[r²SCAN] Zr8Ge2C3N3 (space group P-3m1): average partial charge on zirconium by Bader partitioning = 1.81 e, average partial charge on germanium by Bader partitioning = -1.18 e, average partial charge on carbon by Bader partitioning = -2.06 e, average partial charge on nitrogen by Bader partitioning = -1.97 e
[r2SCAN+rVV10] Ba2BeP2 (space group #72): average partial charge on barium by Bader partitioning = 1.30 e, average partial charge on beryllium by Bader partitioning = 1.54 e, average partial charge on phosphorus by Bader partitioning = -2.07 e
[r²SCAN] Mg2ZnGa (space group #38): average partial charge on magnesium by Bader partitioning = 1.51 e, average partial charge on zinc by Bader partitioning = -1.40 e, average partial charge on gallium by Bader partitioning = -1.62 e
[r²SCAN] CeUSbN2 (space group I4mm): average partial charge on cerium by Bader partitioning = 1.87 e, average partial charge on uranium by Bader partitioning = 2.16 e, average partial charge on antimony by Bader partitioning = -1.10 e, average partial charge on nitrogen by Bader partitioning = -1.46 e
[r2SCAN+rVV10] C2HO2Br3 (space group #15): average partial charge on carbon by Bader partitioning = 0.88 e, average partial charge on hydrogen by Bader partitioning = 0.66 e, average partial charge on oxygen by Bader partitioning = -1.23 e, average partial charge on bromine by Bader partitioning = 0.01 e
[r²SCAN] Ti5V8 (space group #166): average partial charge on titanium by Bader partitioning = 0.78 e, average partial charge on vanadium by Bader partitioning = -0.49 e
[r2SCAN+rVV10] Ba12Rh5Ag (space group C2/m): average partial charge on barium by Bader partitioning = 0.82 e, average partial charge on rhodium by Bader partitioning = -1.72 e, average partial charge on silver by Bader partitioning = -1.28 e
[r²SCAN] TlBaSrCa2Cu3O9 (space group #6): average partial charge on thallium by Bader partitioning = 1.38 e, average partial charge on barium by Bader partitioning = 1.56 e, average partial charge on strontium by Bader partitioning = 1.61 e, average partial charge on calcium by Bader partitioning = 1.58 e, average partial charge on copper by Bader partitioning = 1.11 e, average partial charge on oxygen by Bader partitioning = -1.23 e
[r²SCAN] YNi2Al2 (space group #139): average partial charge on yttrium by Bader partitioning = 1.72 e, average partial charge on nickel by Bader partitioning = -2.28 e, average partial charge on aluminum by Bader partitioning = 1.42 e
[r²SCAN] Ir5PtAl6 (space group #65): average partial charge on iridium by Bader partitioning = -2.31 e, average partial charge on platinum by Bader partitioning = -2.02 e, average partial charge on aluminum by Bader partitioning = 2.26 e
[r²SCAN] YHf4Zn5 (space group #123): average partial charge on yttrium by Bader partitioning = 1.40 e, average partial charge on hafnium by Bader partitioning = 1.07 e, average partial charge on zinc by Bader partitioning = -1.14 e
[r2SCAN+rVV10] C10H13Cl2NO4 (space group #2): average partial charge on carbon by Bader partitioning = 0.43 e, average partial charge on hydrogen by Bader partitioning = 0.16 e, average partial charge on oxygen by Bader partitioning = -1.19 e, average partial charge on nitrogen by Bader partitioning = -1.12 e, average partial charge on chlorine by Bader partitioning = -0.23 e
[r²SCAN] Th2NiB10 (space group #55): average partial charge on thorium by Bader partitioning = 2.05 e, average partial charge on nickel by Bader partitioning = -0.07 e, average partial charge on boron by Bader partitioning = -0.40 e
[r²SCAN] Ca2Au3Al (space group #8): average partial charge on calcium by Bader partitioning = 1.43 e, average partial charge on gold by Bader partitioning = -1.43 e, average partial charge on aluminum by Bader partitioning = 1.43 e
[r²SCAN] AgZn4Ga (space group #15): average partial charge on silver by Bader partitioning = -0.33 e, average partial charge on zinc by Bader partitioning = 0.09 e, average partial charge on gallium by Bader partitioning = -0.02 e
[r²SCAN] HfMnZn11 (space group #12): average partial charge on hafnium by Bader partitioning = 1.47 e, average partial charge on manganese by Bader partitioning = 0.28 e, average partial charge on zinc by Bader partitioning = -0.16 e